Simulation summary

Calculations on amorphous Sb₀.₁₃Te₀.₃₇Se₀.₂₃S₀.₂₇ with r2SCAN+rVV10 (remark: a learned potential made the glass) yield an isochoric specific heat capacity from harmonic phonons at 500 K of 0.272 J/(g K) and an isochoric specific heat capacity from harmonic phonons at 600 K of 0.274 J/(g K). With r2SCAN+rVV10, we obtain for amorphous Sn₀.₅₄Mg₀.₂₆Ga₀.₂O₁.₆₄ (remark: a learned potential made the glass) an isochoric specific heat capacity from harmonic phonons at 100 K of 0.175 J/(g K), an isochoric specific heat capacity from harmonic phonons at 150 K of 0.270 J/(g K), an isochoric specific heat capacity from harmonic phonons at 200 K of 0.346 J/(g K), an isochoric specific heat capacity from harmonic phonons at 250 K of 0.403 J/(g K), an isochoric specific heat capacity from harmonic phonons at room temperature of 0.445 J/(g K) and an isochoric specific heat capacity from harmonic phonons at 400 K of 0.498 J/(g K). Calculations on amorphous Fe69B26W5 with DFT (r2SCAN) (remark: a learned potential made the glass) yield an isochoric specific heat capacity from harmonic phonons at 500 K of 0.460 J/(g K) and an isochoric specific heat capacity from harmonic phonons at 600 K of 0.470 J/(g K). Calculations on amorphous Ba₀.₃₄Zr₀.₀₈Te₀.₅₈O₁.₆₆ with r2SCAN+rVV10 (remark: a learned potential made the glass) yield an isochoric specific heat capacity from harmonic phonons at 500 K of 0.392 J/(g K) and an isochoric specific heat capacity from harmonic phonons at 600 K of 0.402 J/(g K).